Computed values

According to transition-state theory on PBEsol with r2SCAN+rVV10's prefactor, Mn/Mo(211) (single adatom) (remark: the same calculation in r2SCAN+rVV10 missed its lab check on barriers) has a rate per path of hopping in the second easiest direction (25 °C) of 5.5e-15 s⁻¹, a rate per path of hopping in the second easiest direction (100 °C) of 1.4e-09 s⁻¹, a rate per path of hopping in the second easiest direction (250 °C) of 0.0020 s⁻¹ and a rate per path of hopping in the second easiest direction (400 °C) of 5.3 s⁻¹.
At the transition-state theory on RPBE with PBEsol's prefactor level, Fe/W(211) (single adatom) (remark: the same calculation in r2SCAN+rVV10 missed its lab check on barriers) shows a rate per path of hopping in the second easiest direction (25 °C) of 3.9e-12 s⁻¹, a rate per path of hopping in the second easiest direction (100 °C) of 2.5e-07 s⁻¹, a rate per path of hopping in the second easiest direction (250 °C) of 0.075 s⁻¹ and a rate per path of hopping in the second easiest direction (400 °C) of 82 s⁻¹.
According to transition-state theory on RPBE with PBEsol's prefactor, Si/Ir(110) (single adatom) (remark: the same calculation in r2SCAN+rVV10 missed its lab check on barriers) has a rate per path of hopping in the second easiest direction (25 °C) of 7e-05 s⁻¹, a rate per path of hopping in the second easiest direction (100 °C) of 0.15 s⁻¹, a rate per path of hopping in the second easiest direction (250 °C) of 950 s⁻¹ and a rate per path of hopping in the second easiest direction (400 °C) of 120000 s⁻¹.
According to transition-state theory on PBEsol with r2SCAN+rVV10's prefactor, a lone H ad-atom directly on InP(110), with no layer in between (remark: the same calculation in r2SCAN+rVV10 missed its lab check on barriers) has a rate per path of hopping in the second easiest direction (25 °C) of 1.8e-07 s⁻¹, a rate per path of hopping in the second easiest direction (100 °C) of 0.0019 s⁻¹, a rate per path of hopping in the second easiest direction (250 °C) of 78 s⁻¹ and a rate per path of hopping in the second easiest direction (400 °C) of 30000 s⁻¹.